Q: What does HSEsol give for NaAgTiWO6 [R3] (remark: doubtful: it includes the strain energy of another functional's geometry)?
A: The enthalpy of mixing ΔH_mix from the R3 end members Na2TiWO6 and Ag2TiWO6 is 0.155 meV/atom.